First-principles data

We ran r²SCAN on rhombohedral LiOsF6 (R-3, #148) and found that its mean Li on-site force constant is 43 N/m, its mean Os on-site force constant is 937 N/m and its mean F on-site force constant is 173 N/m.
We ran r²SCAN on orthorhombic trimagnesium diborate (Mg3(BO3)2) (Pnnm, #58) and found that its mean Mg on-site force constant is 172 N/m, its mean B on-site force constant is 615 N/m and its mean O on-site force constant is 335 N/m.
We ran r2SCAN+U on trigonal Cr2UO6 (P-31m, #162) and found that its mean Cr on-site force constant is 339 N/m, its mean U on-site force constant is 529 N/m and its mean O on-site force constant is 194 N/m.
We ran r²SCAN on AgGaCr4Se8 (F-43m) and found that its mean Ag on-site force constant is 77 N/m, its mean Ga on-site force constant is 118 N/m, its mean Cr on-site force constant is 167 N/m and its mean Se on-site force constant is 135 N/m.
We ran r²SCAN on rhombohedral SrSn4(PO4)6 (R-3, #148) and found that its mean Sr on-site force constant is 92 N/m, its mean Sn on-site force constant is 461 N/m, its mean P on-site force constant is 1029 N/m and its mean O on-site force constant is 365 N/m.
When triclinic W2NCl8 (P-1, #2) is calculated with r2SCAN+U+rVV10, the mean W on-site force constant is 394 N/m, the mean N on-site force constant is 202 N/m and the mean Cl on-site force constant is 107 N/m.
When monoclinic Bi4MgO9 (P2/c, #13) is calculated with r²SCAN, the mean Bi on-site force constant is 318 N/m, the mean Mg on-site force constant is 103 N/m and the mean O on-site force constant is 163 N/m.
We ran r²SCAN on tetragonal Sr2GaNbO6 (I4/m, #87) and found that its mean Sr on-site force constant is 102 N/m, its mean Ga on-site force constant is 261 N/m, its mean Nb on-site force constant is 503 N/m and its mean O on-site force constant is 193 N/m.
We ran r²SCAN on aragonite-type lead(II) carbonate and found that its mean Pb on-site force constant is 77 N/m, its mean C on-site force constant is 847 N/m and its mean O on-site force constant is 355 N/m.
When Ag2Bi2Al2S3Cl8 (P-62c) is calculated with r2SCAN+rVV10, the mean Ag on-site force constant is 56 N/m, the mean Bi on-site force constant is 125 N/m, the mean Al on-site force constant is 257 N/m, the mean S on-site force constant is 140 N/m and the mean Cl on-site force constant is 86 N/m.
We ran r²SCAN on hexagonal NaY3SiS7 (P6_3, #173) and found that its mean Na on-site force constant is 88 N/m, its mean Y on-site force constant is 108 N/m, its mean Si on-site force constant is 305 N/m and its mean S on-site force constant is 132 N/m.
When tetragonal AgCuGa2Se4 (I-4, #82) is calculated with r²SCAN, the mean Ag on-site force constant is 57 N/m, the mean Cu on-site force constant is 54 N/m, the mean Ga on-site force constant is 146 N/m and the mean Se on-site force constant is 137 N/m.
When orthorhombic SrCa(CO3)2 (Pmc2_1, #26) is calculated with r²SCAN, the mean Sr on-site force constant is 113 N/m, the mean Ca on-site force constant is 122 N/m, the mean C on-site force constant is 899 N/m and the mean O on-site force constant is 386 N/m.
We ran r²SCAN on hexagonal AuIrS2 (P6_3/mmc, #194) and found that its mean Au on-site force constant is 117 N/m, its mean Ir on-site force constant is 365 N/m and its mean S on-site force constant is 255 N/m.
When tetragonal Zr3GeO8 (I-42m, #121) is calculated with r²SCAN, the mean Zr on-site force constant is 346 N/m, the mean Ge on-site force constant is 516 N/m and the mean O on-site force constant is 241 N/m.
We ran r²SCAN on cubic Ni3Ga7 (Im-3m, #229) and found that its mean Ni on-site force constant is 151 N/m and its mean Ga on-site force constant is 96 N/m.
When monoclinic NiBi2 (C2/m, #12) is calculated with r2SCAN+rVV10, the mean Ni on-site force constant is 88 N/m and the mean Bi on-site force constant is 74 N/m.
We ran r²SCAN on monoclinic Sr2BiScO6 (P2_1/c, #14) and found that its mean Sr on-site force constant is 107 N/m, its mean Bi on-site force constant is 502 N/m, its mean Sc on-site force constant is 235 N/m and its mean O on-site force constant is 158 N/m.
We ran r2SCAN+rVV10 on monoclinic SrCuSbSe3 (P2_1/m, #11) and found that its mean Sr on-site force constant is 63 N/m, its mean Cu on-site force constant is 47 N/m, its mean Sb on-site force constant is 81 N/m and its mean Se on-site force constant is 79 N/m.
We ran r2SCAN+U on orthorhombic ZnFeF5·2H2O (Imma, #74) and found that its mean Zn on-site force constant is 166 N/m, its mean Fe on-site force constant is 340 N/m, its mean O on-site force constant is 606 N/m, its mean H on-site force constant is 278 N/m and its mean F on-site force constant is 115 N/m.
We ran r2SCAN+rVV10 on HgIn4Te3 (P2/c) and found that its mean Hg on-site force constant is 46 N/m, its mean In on-site force constant is 44 N/m and its mean Te on-site force constant is 57 N/m.
We ran r²SCAN on Ag2Nb4O11 (Cc) and found that its mean Ag on-site force constant is 32 N/m, its mean Nb on-site force constant is 439 N/m and its mean O on-site force constant is 211 N/m.
When orthorhombic SrMgO2 (Pnma, #62) is calculated with r²SCAN, the mean Sr on-site force constant is 134 N/m, the mean Mg on-site force constant is 214 N/m and the mean O on-site force constant is 152 N/m.
We ran r²SCAN on tetragonal BaTb2PdO5 (P4/mbm, #127) and found that its mean Ba on-site force constant is 92 N/m, its mean Tb on-site force constant is 220 N/m, its mean Pd on-site force constant is 402 N/m and its mean O on-site force constant is 169 N/m.